Simulation summary

WMoC in Pna21 was studied in PBE, where its V/N equals 12.5 A^3/atom.

tetragonal ordered SnPbSe0.5S1.5 in P4/mmm, #123 was studied in r2SCAN (remark: doubtful: it includes the strain energy of another functional's geometry), where its mixing enthalpy with respect to Pm-3m Pb4SeS3 and Pm-3m Sn4SeS3 equals 11.18 meV/atom.

Within PBE, orthorhombic VHf3Si4Ge4 in C222, #21 is found to have a N(E) within ~0.4 eV of E_F of 0.305 states/eV per atom.

Within PBEsol, the point defect Ga(Al) in cubic Al12Nb in Im-3, #204 (substituted fraction x = 1/24) is found to have an a of 7.616 angstrom, an average distance from the dopant site to its 11 nearest neighbors of 2.855 angstrom and a volume change per atom of -0.063 %.